Computed values

SnSi3H, sheet, with F for the outermost H by DFT (r2SCAN) => ionization potential (IP) 6.77 eV
rutile HfO2 (P42/mnm), (110) surface, 10.1 Å film by DFT (r2SCAN) => ionization potential (IP) 7.26 eV
In3P2As (P3m1), (11-20) surface, 10.5 Å film by DFT (r2SCAN) => ionization potential (IP) 5.29 eV
(001)-oriented monoclinic ZrO2 surface (P21/c, monoclinic), 7.8 Å film by DFT (PBEsol) => ionization potential (IP) 7.17 eV
(110)-oriented LiH surface (Fm-3m, cubic), 7.0 Å film by rSCAN => ionization potential (IP) 4.39 eV
(001)-oriented rock salt LiBr surface (Fm-3m, cubic), 13.8 Å film by DFT (PBEsol) => ionization potential (IP) 6.57 eV
(110)-oriented rock salt PbSe surface (Fm-3m, cubic), 11.0 Å film by DFT (r2SCAN) => ionization potential (IP) 4.55 eV
(010)-oriented SnS surface (Pnma, orthorhombic), 6.0 Å film by PBE0@PBE => ionization potential (IP) 5.52 eV [measured: SnS (Pnma): ionisation energy 4.71 eV (single crystal, 300 K, XPS)]
Sb4Se3S3 (P2/m), sheet, 1 layer by r2SCAN+rVV10 => ionization potential (IP) 5.72 eV
MgTe, (10-10) film, about 7 Å thick by DFT (r2SCAN) => ionization potential (IP) 5.94 eV
Ga3P2Sb (P3m1), (11-20) surface, 4.0 Å film by DFT (PBE) => ionization potential (IP) 5.28 eV
PtSnS3Se (Pm, monoclinic), atomically thin sheet, 2 layers by PBE+D3(BJ) (remark: doubtful) => ionization potential (IP) 6.12 eV
(11-20)-oriented AlB3P2As2 surface (R3m, rhombohedral), 3.4 Å film by PBE+D3(BJ) => ionization potential (IP) 5.44 eV
(100)-oriented HgZnMgTe3 surface (Imm2, orthorhombic), 11.2 Å film by DFT-LDA => ionization potential (IP) 5.38 eV
(11-20)-oriented Ge3C surface (P3m1, trigonal), 7.3 Å film by DFT-LDA => ionization potential (IP) 4.35 eV
(10-10)-oriented wurtzite InAs surface (P63mc, hexagonal), 3.7 Å film by DFT (r2SCAN) => ionization potential (IP) 5.27 eV [measured: InAs (F-43m): ionisation energy 5.3 eV (photoemission threshold)]
SnPt2S2Se4, sheet by LAK => ionization potential (IP) 6.36 eV
(0001)-oriented InMo3Te3 surface (P63/m, hexagonal), 9.2 Å film by DFT (r2SCAN) => ionization potential (IP) 4.64 eV
Ge2SeTe (P21/m, monoclinic), atomically thin sheet, 1 layer by DFT-LDA => ionization potential (IP) 4.31 eV
GaAlP2 (Pmc21), (010) surface, 20.2 Å film by PBE+D3 => ionization potential (IP) 5.33 eV
GeSSe (P3m1, trigonal), atomically thin sheet, 1 layer by SCAN (remark: doubtful) => ionization potential (IP) 5.83 eV
(010)-oriented AlIn2As3 surface (Imm2, orthorhombic), 6.3 Å film by DFT-LDA => ionization potential (IP) 5.19 eV
(11-20)-oriented Sc2CSe surface (R3m, rhombohedral), 7.6 Å film by PBE0 => ionization potential (IP) 4.60 eV
(010)-oriented SnGe4Se2Te3 surface (Cm, monoclinic), 8.2 Å film by HSE06@PBE => ionization potential (IP) 4.82 eV
(11-20)-oriented GaInSb2 surface (P3m1, trigonal), 11.1 Å film by DFT (PBEsol) => ionization potential (IP) 4.69 eV
(11-20)-oriented AlGa2PAs2 surface (P3m1, trigonal), 7.9 Å film by DFT (PBEsol) => ionization potential (IP) 5.22 eV
GeTe, (11-20) film, about 13 Å thick by SCAN => ionization potential (IP) 4.90 eV
(11-20)-oriented Al4AsSb3 surface (R3m, rhombohedral), 10.7 Å film by DFT (PBEsol) => ionization potential (IP) 4.95 eV
As4P3I3 (Cm, monoclinic), atomically thin sheet, 2 layers by PBE+D3(BJ) (remark: doubtful) => ionization potential (IP) 5.24 eV
SiGe (Pmna), (100) surface, 4.0 Å film, hydrogen-capped by HSE06@PBE => ionization potential (IP) 5.44 eV
Hf4Se3STe4, atomically thin sheet by hybrid DFT (HSE06) (remark: doubtful: the step to a band edge, which was taken from another method's bands, may not hold here) => ionization potential (IP) 4.98 eV
(11-20)-oriented In2CaP2 surface (P63/mmc, hexagonal), 4.0 Å film by DFT (PBEsol) => ionization potential (IP) 4.13 eV